First-principles data

[hybrid DFT (HSE06)] MgZnSn3O8 (P63mc), temperature: 300: maximum directional lattice thermal conductivity κ_lat at T = 300 K (BTE with HSE06 force constants) = 13.01 W/mK, average isotopically pure lattice thermal conductivity at 300 K (BTE, HSE06) = 11.24 W/mK, relative weight of the four-phonon channel in the scattering of phonons that carry heat, from HSE06-based Boltzmann transport at 300 K = 3.8 %, MFP below which phonons contribute 50% of κ_lat at 300 K (HSE06, BTE) = 99.4 nm, κ_L along a at 300 K (HSE06, BTE) = 13.01 W/mK, b-axis lattice thermal conductivity at 300 K (HSE06, phonon BTE) = 13.01 W/mK
[hybrid DFT (HSE06)] ordered Cs0.5Rb0.5Bi (P212121), temperature: 300: maximum directional lattice thermal conductivity κ_lat at T = 300 K (BTE with HSE06 force constants) = 0.28 W/mK, average isotopically pure lattice thermal conductivity at 300 K (BTE, HSE06) = 0.19 W/mK, relative weight of the four-phonon channel in the scattering of phonons that carry heat, from HSE06-based Boltzmann transport at 300 K = 18.1 %, MFP below which phonons contribute 50% of κ_lat at 300 K (HSE06, BTE) = 6.7 nm, κ_L along a at 300 K (HSE06, BTE) = 0.14 W/mK, b-axis lattice thermal conductivity at 300 K (HSE06, phonon BTE) = 0.28 W/mK
[hybrid DFT (HSE06)] BeCo2O4 (Pnma), temperature: 300: maximum directional lattice thermal conductivity κ_lat at T = 300 K (BTE with HSE06 force constants) = 89.65 W/mK, average isotopically pure lattice thermal conductivity at 300 K (BTE, HSE06) = 82.30 W/mK, relative weight of the four-phonon channel in the scattering of phonons that carry heat, from HSE06-based Boltzmann transport at 300 K = 1.1 %, MFP below which phonons contribute 50% of κ_lat at 300 K (HSE06, BTE) = 158.6 nm, κ_L along a at 300 K (HSE06, BTE) = 73.06 W/mK, b-axis lattice thermal conductivity at 300 K (HSE06, phonon BTE) = 89.65 W/mK
[hybrid DFT (HSE06)] Rb2Mn3S4 (Ibam), temperature: 300 (remark: without scattering by spins): maximum directional lattice thermal conductivity κ_lat at T = 300 K (BTE with HSE06 force constants) = 1.55 W/mK, average isotopically pure lattice thermal conductivity at 300 K (BTE, HSE06) = 1.14 W/mK, κ_L along a at 300 K (HSE06, BTE) = 1.55 W/mK, b-axis lattice thermal conductivity at 300 K (HSE06, phonon BTE) = 1.18 W/mK, lattice part of the thermal conductivity parallel to c at 300 K (Boltzmann transport theory, HSE06 hybrid DFT) = 0.67 W/mK
[hybrid DFT (HSE06)] PtSnO4 (P2/c): maximum directional lattice thermal conductivity κ_lat at T = 300 K (BTE with HSE06 force constants) = 50.30 W/mK
[hybrid DFT (HSE06)] LaZnAlP2O (R3m), temperature: 300: maximum directional lattice thermal conductivity κ_lat at T = 300 K (BTE with HSE06 force constants) = 11.47 W/mK, average isotopically pure lattice thermal conductivity at 300 K (BTE, HSE06) = 10.29 W/mK, relative weight of the four-phonon channel in the scattering of phonons that carry heat, from HSE06-based Boltzmann transport at 300 K = 5.5 %, MFP below which phonons contribute 50% of κ_lat at 300 K (HSE06, BTE) = 111.0 nm, κ_L along a at 300 K (HSE06, BTE) = 11.47 W/mK, b-axis lattice thermal conductivity at 300 K (HSE06, phonon BTE) = 11.47 W/mK
[hybrid DFT (HSE06)] NiCo2(AsO4)2 (C2/m), temperature: 300 (remark: without scattering by spins): maximum directional lattice thermal conductivity κ_lat at T = 300 K (BTE with HSE06 force constants) = 10.09 W/mK, average isotopically pure lattice thermal conductivity at 300 K (BTE, HSE06) = 9.09 W/mK, κ_L along a at 300 K (HSE06, BTE) = 8.91 W/mK, b-axis lattice thermal conductivity at 300 K (HSE06, phonon BTE) = 8.23 W/mK, lattice part of the thermal conductivity parallel to c at 300 K (Boltzmann transport theory, HSE06 hybrid DFT) = 9.83 W/mK
[hybrid DFT (HSE06)] YSc2N3 (P-3m1): maximum directional lattice thermal conductivity κ_lat at T = 300 K (BTE with HSE06 force constants) = 16.77 W/mK
[hybrid DFT (HSE06)] Co3AlO6 (R3), temperature: 300: maximum directional lattice thermal conductivity κ_lat at T = 300 K (BTE with HSE06 force constants) = 74.29 W/mK, average isotopically pure lattice thermal conductivity at 300 K (BTE, HSE06) = 67.78 W/mK, relative weight of the four-phonon channel in the scattering of phonons that carry heat, from HSE06-based Boltzmann transport at 300 K = 1.2 %, MFP below which phonons contribute 50% of κ_lat at 300 K (HSE06, BTE) = 138.2 nm, κ_L along a at 300 K (HSE06, BTE) = 64.45 W/mK, b-axis lattice thermal conductivity at 300 K (HSE06, phonon BTE) = 64.45 W/mK
[hybrid DFT (HSE06)] lanthanum selenite (P-1): maximum directional lattice thermal conductivity κ_lat at T = 300 K (BTE with HSE06 force constants) = 1.20 W/mK
[hybrid DFT (HSE06)] Lu2Si2O7 (C2/m): maximum directional lattice thermal conductivity κ_lat at T = 300 K (BTE with HSE06 force constants) = 11.79 W/mK
[hybrid DFT (HSE06)] Ca2HfO4 (Pbam), temperature: 300: maximum directional lattice thermal conductivity κ_lat at T = 300 K (BTE with HSE06 force constants) = 13.97 W/mK, average isotopically pure lattice thermal conductivity at 300 K (BTE, HSE06) = 8.69 W/mK, relative weight of the four-phonon channel in the scattering of phonons that carry heat, from HSE06-based Boltzmann transport at 300 K = 5.9 %, MFP below which phonons contribute 50% of κ_lat at 300 K (HSE06, BTE) = 23.0 nm, κ_L along a at 300 K (HSE06, BTE) = 6.22 W/mK, b-axis lattice thermal conductivity at 300 K (HSE06, phonon BTE) = 5.68 W/mK
[hybrid DFT (HSE06)] Li5NbO5 (C2/m): maximum directional lattice thermal conductivity κ_lat at T = 300 K (BTE with HSE06 force constants) = 5.41 W/mK
[hybrid DFT (HSE06)] CaPt2SnO6 (P2/m), temperature: 300: maximum directional lattice thermal conductivity κ_lat at T = 300 K (BTE with HSE06 force constants) = 33.31 W/mK, average isotopically pure lattice thermal conductivity at 300 K (BTE, HSE06) = 30.84 W/mK, relative weight of the four-phonon channel in the scattering of phonons that carry heat, from HSE06-based Boltzmann transport at 300 K = 4.3 %, MFP below which phonons contribute 50% of κ_lat at 300 K (HSE06, BTE) = 168.3 nm, κ_L along a at 300 K (HSE06, BTE) = 27.13 W/mK, b-axis lattice thermal conductivity at 300 K (HSE06, phonon BTE) = 33.31 W/mK
[hybrid DFT (HSE06)] ZnSi8S (R3m), temperature: 300: maximum directional lattice thermal conductivity κ_lat at T = 300 K (BTE with HSE06 force constants) = 24.73 W/mK, average isotopically pure lattice thermal conductivity at 300 K (BTE, HSE06) = 20.05 W/mK, relative weight of the four-phonon channel in the scattering of phonons that carry heat, from HSE06-based Boltzmann transport at 300 K = 7.7 %, MFP below which phonons contribute 50% of κ_lat at 300 K (HSE06, BTE) = 44.3 nm, κ_L along a at 300 K (HSE06, BTE) = 24.73 W/mK, b-axis lattice thermal conductivity at 300 K (HSE06, phonon BTE) = 24.73 W/mK
[hybrid DFT (HSE06)] YHSe (P-6m2), temperature: 300, grain: 20: maximum directional lattice thermal conductivity κ_lat at T = 300 K (BTE with HSE06 force constants) = 29.82 W/mK, average isotopically pure lattice thermal conductivity at 300 K (BTE, HSE06) = 32.69 W/mK, relative weight of the four-phonon channel in the scattering of phonons that carry heat, from HSE06-based Boltzmann transport at 300 K = 12.1 %, MFP below which phonons contribute 50% of κ_lat at 300 K (HSE06, BTE) = 55.6 nm, κ_L along a at 300 K (HSE06, BTE) = 24.79 W/mK, b-axis lattice thermal conductivity at 300 K (HSE06, phonon BTE) = 24.79 W/mK
[hybrid DFT (HSE06)] wurtzite gallium(III) phosphide, temperature: 300: maximum directional lattice thermal conductivity κ_lat at T = 300 K (BTE with HSE06 force constants) = 116.55 W/mK, average isotopically pure lattice thermal conductivity at 300 K (BTE, HSE06) = 126.12 W/mK, relative weight of the four-phonon channel in the scattering of phonons that carry heat, from HSE06-based Boltzmann transport at 300 K = 20.0 %, MFP below which phonons contribute 50% of κ_lat at 300 K (HSE06, BTE) = 1199.0 nm, κ_L along a at 300 K (HSE06, BTE) = 116.55 W/mK, b-axis lattice thermal conductivity at 300 K (HSE06, phonon BTE) = 116.55 W/mK [lab value: GaP (cubic, F-43m): thermal conductivity 0.77 W/(cm K) (300 K)]
[hybrid DFT (HSE06)] ordered Ge0.5Si0.5 (P63mc), temperature: 300: maximum directional lattice thermal conductivity κ_lat at T = 300 K (BTE with HSE06 force constants) = 108.45 W/mK, average isotopically pure lattice thermal conductivity at 300 K (BTE, HSE06) = 146.16 W/mK, relative weight of the four-phonon channel in the scattering of phonons that carry heat, from HSE06-based Boltzmann transport at 300 K = 10.3 %, MFP below which phonons contribute 50% of κ_lat at 300 K (HSE06, BTE) = 809.5 nm, κ_L along a at 300 K (HSE06, BTE) = 108.45 W/mK, b-axis lattice thermal conductivity at 300 K (HSE06, phonon BTE) = 108.45 W/mK
[hybrid DFT (HSE06)] BeB2S4 (I-4), temperature: 300: maximum directional lattice thermal conductivity κ_lat at T = 300 K (BTE with HSE06 force constants) = 77.14 W/mK, average isotopically pure lattice thermal conductivity at 300 K (BTE, HSE06) = 66.30 W/mK, relative weight of the four-phonon channel in the scattering of phonons that carry heat, from HSE06-based Boltzmann transport at 300 K = 2.1 %, MFP below which phonons contribute 50% of κ_lat at 300 K (HSE06, BTE) = 173.5 nm, κ_L along a at 300 K (HSE06, BTE) = 56.17 W/mK, b-axis lattice thermal conductivity at 300 K (HSE06, phonon BTE) = 56.17 W/mK
[hybrid DFT (HSE06)] LiBe2BO4 (I-42m), temperature: 300: maximum directional lattice thermal conductivity κ_lat at T = 300 K (BTE with HSE06 force constants) = 92.08 W/mK, average isotopically pure lattice thermal conductivity at 300 K (BTE, HSE06) = 93.17 W/mK, relative weight of the four-phonon channel in the scattering of phonons that carry heat, from HSE06-based Boltzmann transport at 300 K = 2.6 %, MFP below which phonons contribute 50% of κ_lat at 300 K (HSE06, BTE) = 86.8 nm, κ_L along a at 300 K (HSE06, BTE) = 87.00 W/mK, b-axis lattice thermal conductivity at 300 K (HSE06, phonon BTE) = 87.00 W/mK
[hybrid DFT (HSE06)] AgB3O5 (Pna21), temperature: 300: maximum directional lattice thermal conductivity κ_lat at T = 300 K (BTE with HSE06 force constants) = 2.12 W/mK, average isotopically pure lattice thermal conductivity at 300 K (BTE, HSE06) = 1.60 W/mK, relative weight of the four-phonon channel in the scattering of phonons that carry heat, from HSE06-based Boltzmann transport at 300 K = 16.8 %, MFP below which phonons contribute 50% of κ_lat at 300 K (HSE06, BTE) = 2.3 nm, κ_L along a at 300 K (HSE06, BTE) = 2.12 W/mK, b-axis lattice thermal conductivity at 300 K (HSE06, phonon BTE) = 1.31 W/mK
[hybrid DFT (HSE06)] MgTe (F-43m), temperature: 300: maximum directional lattice thermal conductivity κ_lat at T = 300 K (BTE with HSE06 force constants) = 17.78 W/mK, average isotopically pure lattice thermal conductivity at 300 K (BTE, HSE06) = 18.73 W/mK, relative weight of the four-phonon channel in the scattering of phonons that carry heat, from HSE06-based Boltzmann transport at 300 K = 19.2 %, MFP below which phonons contribute 50% of κ_lat at 300 K (HSE06, BTE) = 142.9 nm, κ_L along a at 300 K (HSE06, BTE) = 17.78 W/mK, b-axis lattice thermal conductivity at 300 K (HSE06, phonon BTE) = 17.78 W/mK
[hybrid DFT (HSE06)] LaSiP3 (Pna21), temperature: 300: maximum directional lattice thermal conductivity κ_lat at T = 300 K (BTE with HSE06 force constants) = 8.80 W/mK, average isotopically pure lattice thermal conductivity at 300 K (BTE, HSE06) = 5.86 W/mK, relative weight of the four-phonon channel in the scattering of phonons that carry heat, from HSE06-based Boltzmann transport at 300 K = 3.9 %, MFP below which phonons contribute 50% of κ_lat at 300 K (HSE06, BTE) = 53.8 nm, κ_L along a at 300 K (HSE06, BTE) = 5.52 W/mK, b-axis lattice thermal conductivity at 300 K (HSE06, phonon BTE) = 3.00 W/mK
[hybrid DFT (HSE06)] BaCu2O4 (Fmmm), temperature: 300: maximum directional lattice thermal conductivity κ_lat at T = 300 K (BTE with HSE06 force constants) = 35.14 W/mK, average isotopically pure lattice thermal conductivity at 300 K (BTE, HSE06) = 14.66 W/mK, relative weight of the four-phonon channel in the scattering of phonons that carry heat, from HSE06-based Boltzmann transport at 300 K = 11.4 %, MFP below which phonons contribute 50% of κ_lat at 300 K (HSE06, BTE) = 16.2 nm, κ_L along a at 300 K (HSE06, BTE) = 35.14 W/mK, b-axis lattice thermal conductivity at 300 K (HSE06, phonon BTE) = 3.54 W/mK